Formula & System & Method & Remark & Result \\
\hline
F on O's site in amorphous Ga-Zn oxide (Ga:Zn = 1:2) & at an O site originally bonded to Ga at 1.89 Å, Zn at 1.96 Å, Zn at 2.01 Å, Zn at 2.02 Å & DD-PBE0 & a learned potential made the glass; not checked against measurements; one site in one model; the ion has left its site, so it's more like an interstitial near a neutral vacancy & E_CBM - E(+1/-1) -0.01 eV \\
oxygen vacancy in amorphous indium–gallium–zinc oxide (In:Ga:Zn atomic ratio 2:3:1) & N = 174 atoms, sample 4 & HSE06 & a learned potential made the glass; not checked against measurements; the RPA puts such levels lower in energy; corrected for the glass's own relaxation & E_CBM − ε(+2/0), each charge state in its own ground-state site -0.09 eV \\